Computed values

We ran r2SCAN+rVV10 on the reaction C5H14NSi* + H2 → SiMe3(NMe2) + H* at a full inhibitor layer of (dimethylamino)trimethylsilane (bound by SiMe3(NMe2) → SiC5H14N* + ½ H2; 1.9 per nm²) on bare Ru(0001) surface (1.57 nm² of surface per supercell) (remark: this method missed its lab check on layers' densities and losses) and found that its reaction energy (from the separated reactants to the adsorbed products) is -0.58 eV, its reaction energy (from the separated reactants to the separated products) is 0.61 eV and its desorption energy of the gaseous product is 1.19 eV.
When the reaction MoCp(CO)(NO)* → Mo(CO)(NO)* + (Cp)* on Mo(110) is calculated with optB88-vdW//rev-vdW-DF2 (remark: this method puts whole depositions too far uphill), the reaction energy (each species adsorbed separately) is 0.43 eV.